{"formula": "α-quartz SiO2(0001) with 9.7 geminal silanols per nm², after adsorbing 5.6 HCl per nm²", "case": "removal of one surface atom as SiCl4(g), 1.44 nm² cell", "xc": "rev-vdW-DF2//r2SCAN+rVV10", "remark": "not checked against measurements; an upper bound", "energy required for removal at the least strongly held site found, any ligands being taken from the surface [eV]": 3.23}
{"formula": "amorphous SiO2 on β-Ga2O3(010)", "case": "Si atom (bonded to 4 O at 1.60 to 1.62 Å; 6.4 Å into the amorphous SiO2 from the interface) in a stack", "xc": "HSE06 hybrid DFT", "remark": "one small model of the interface", "ground-state intrinsic atomic orbital charge q_IAO of Si [e]": 1.85}